{"formula": "Ti2Ta2Se7Te", "sg": "Pm", "case": "in the Hf2Ta2Se7Te lattice", "xc": "LDA", "DOS within ~0.4 eV of EF [states/eV per atom]": 0.519}
{"formula": "HfTi3Co2Au2", "sg": "Cm", "case": "10 GPa", "xc": "PBEsol", "DOS within ~0.4 eV of EF [states/eV per atom]": 0.858}
{"formula": "Y3NiLiCuAl3", "sg": "P-62c", "case": "(0001)-plane biaxial strain: +2.4%, cell clamped out of plane", "xc": "r²SCAN", "DOS within ~0.4 eV of EF [states/eV per atom]": 0.733, "strain energy [meV atom⁻¹]": 10.91, "avg. in-plane stress (+ = tension) [GPa]": 3.490}
{"formula": "UMo4Al8", "sg": "I4/mmm", "xc": "r²SCAN+SOC", "DOS within ~0.4 eV of EF [states/eV per atom]": 0.865, "highest spin magnetic moment among all atomic sites [μB]": 1.678, "magnitude of the largest atomic orbital magnetic moment [μB]": 2.110}
{"formula": "PuGa3", "sg": "Pm-3m", "xc": "PBEsol+SOC", "DOS within ~0.4 eV of EF [states/eV per atom]": 1.083, "highest spin magnetic moment among all atomic sites [μB]": 4.690, "magnitude of the largest atomic orbital magnetic moment [μB]": 1.935}
{"formula": "V3Se", "sg": "I-42m", "case": "+1.5% uniaxial strain along [001]", "xc": "r²SCAN", "DOS within ~0.4 eV of EF [states/eV per atom]": 0.844, "strain energy [meV atom⁻¹]": 1.937, "tension-positive uniaxial stress [GPa]": 2.908}
{"formula": "SrCaMgAl7", "sg": "P-4m2", "xc": "r²SCAN", "DOS within ~0.4 eV of EF [states/eV per atom]": 0.238}
{"formula": "Y3InN2", "sg": "P63/mmc", "case": "16 GPa", "xc": "WC", "DOS within ~0.4 eV of EF [states/eV per atom]": 0.408}
{"formula": "Fe13Ga3", "sg": "Amm2", "case": "2.5 GPa", "xc": "r²SCAN", "DOS within ~0.4 eV of EF [states/eV per atom]": 0.513, "spin polarisation of the electronic states near the Fermi level [%]": -36.52, "highest spin magnetic moment among all atomic sites [μB]": 2.712}
{"formula": "VPtAl", "sg": "P63/mmc", "case": "spins alternating (0001) planes", "xc": "PBEsol+SOC", "DOS within ~0.4 eV of EF [states/eV per atom]": 0.864, "magnitude of the largest atomic orbital magnetic moment [μB]": 0.019, "energy relative to the ferromagnetically initialized configuration [meV per V atom]": -57.39}
{"formula": "Sc2GeSe", "sg": "Fmmm", "xc": "SOGGA", "DOS within ~0.4 eV of EF [states/eV per atom]": 0.265}
{"formula": "YPdSb2", "sg": "P4/nmm", "xc": "PBEsol+D3(BJ)", "DOS within ~0.4 eV of EF [states/eV per atom]": 0.546, "maximum phonon frequency at Γ (simulation cell) [1/cm]": 192.5}
{"formula": "GaBi4Se7", "sg": "P-3m1", "xc": "rVV10", "DOS within ~0.4 eV of EF [states/eV per atom]": 0.243}
{"formula": "Nb2MnCu9", "sg": "P4/mmm", "xc": "HSE06", "remark": "not the ground state", "DOS within ~0.4 eV of EF [states/eV per atom]": 0.443, "spin polarisation of the electronic states near the Fermi level [%]": -31.24, "highest spin magnetic moment among all atomic sites [μB]": 4.378}
{"formula": "ordered Ta0.5Nb0.5C", "sg": "C2/m", "case": "C2/m-ordered", "xc": "SCAN", "DOS within ~0.4 eV of EF [states/eV per atom]": 0.329}
{"formula": "In7PN4Sb2", "sg": "R3m", "xc": "GAM", "DOS within ~0.4 eV of EF [states/eV per atom]": 0.244}